DFT results

r²SCAN predicts that TiAl [P4/mmm] (L10 structure, in shear on (111) along [11-2], other stresses relaxed) (remark: run without spin, though a magnetic state lies lower at the highest stress; past the first instability in r2SCAN) has a min. Ti-Ti distance at max. stress (neighbors defined at zero strain) of 2.87 Å, a maximum Ti-Ti distance at maximum stress among pairs that are neighbors at zero strain of 3.10 Å, a min. Al-Al distance at max. stress (neighbors defined at zero strain) of 2.87 Å, a maximum Al-Al distance at maximum stress among pairs that are neighbors at zero strain of 3.10 Å, a min. Ti-Al distance at max. stress (neighbors defined at zero strain) of 2.77 Å and a longest Ti-Al distance at maximum stress among pairs that are neighbours in the undeformed lattice of 2.78 Å.